According to r²SCAN on r²SCAN+rVV10 geometries, intact adsorbed EtCOOH on uncovered (0001) face of cobalt (coverage 1.19 × 10¹⁴ cm⁻²) has a work function (WF) of the surface with the adsorbed species of 3.68 eV.